At the optB88-vdW//r2SCAN+rVV10 level, the reaction RuCpEt(CO)2 → Ru(C5H5)Et(CO)* + CO* (RuCpEt(CO)2 = dicarbonyl(cyclopentadienyl)(ethyl)ruthenium) at a full inhibitor layer of acetylacetone (enol) (bound by Hacac → C5H7O2* + ½ H2; 3.4 per nm²), less one molecule per cell, on bare TiN(100) (1.78 nm² cell) (remark: not checked against measurements; an unconfirmed saddle) shows a transition-state energy relative to the separated reactants of 1.40 eV and an ETS(inhibited) − ETS(uninhibited), each at its best site of 1.90 eV.
According to r2SCAN+rVV10, H2 adsorbed on amorphous SiO2 with 4.1 OH per nm² after the reaction O-H* + CoCp2 → O-Co(C5H5)* + CpH (slab cell with a surface area of 1.45 nm²) (remark: one patch of a glass that a learned potential made; the precursor's own reaction is doubtful; the slab has a lower form) has a Δμz of the cell on adsorption, with z along the outward normal and positive meaning positive end outward of 0.00 e Å, a ZPE correction to the adsorption energy of 0.17 eV and a molar entropy of adsorption (harmonic) at 250 °C and 1 bar of -129 J/(mol K).